When Al$_{2}$Si$_{5}$C$_{5}$N$_{2}$ (space group R3m, No. 160) is calculated with r2SCAN meta-GGA, the net moment is 0.0 μB/atom.
When Zn$_{2}$CaN$_{2}$ (space group P-3m1, No. 164) is calculated with r2SCAN meta-GGA, the density is 5.39 g/cm³, the energy above competing phases is -95 meV/atom and the cohesive energy is 3.47 eV/atom.
We ran a learned potential, Reuss's bound at 300 K, on a structure that the potential relaxed and DFT didn't on WY$_{2}$N$_{4}$ (space group Pnma, No. 62) and found that its Reuss bulk modulus at 300 K by a learned potential is 130.4 GPa.
When LaTcO5 (space group Cc) is calculated with r2SCAN meta-GGA, the theoretical Kane energy of the transition across the least direct gap is 0.00 eV.